Simulation summary

cyclic adsorbate cyclo[C(CH2CH3)CH2CH2CH2CH2CH2] on a Ru(10-11) slab by r2SCAN+rVV10//rev-vdW-DF2 (remark: the same calculation in rev-vdW-DF2 missed its lab check) => formation energy w.r.t. CH4(g) + H2(g) 5.19 eV
incoming N atom adsorbed on Mo(110) with 10.7 F per nm² already on the surface, 1.12 nm² cell by rev-vdW-DF2 (remark: this method missed its lab check on clean surfaces; the layer rearranges into a higher form than its reference, and a lower one may exist; the layer has a lower arrangement that the search missed) => formation energy w.r.t. NH3(g) + H2(g) -0.67 eV, ΔΔE_ads vs. clean surface (positive = weaker binding) 0.28 eV
F on O's site in amorphous InGaZnO4 of low density (4.75 g/cm³), at an O site originally bonded to Ga at 1.86 Å, Ga at 1.89 Å, In at 2.23 Å, Fermi level at the conduction band minimum, against ½F2 and ½O2 by r2SCAN (remark: a learned potential made the glass; not checked against measurements; one site in one model) => E^f (q = +1) -0.82 eV, E^f (q = -1) 0.27 eV
CH3CHOH/Rh(111) adsorption system by RPBE//rev-vdW-DF2 (remark: the same calculation in rev-vdW-DF2 missed its lab check) => formation energy referenced to gas-phase CH4, H2O and H2 2.47 eV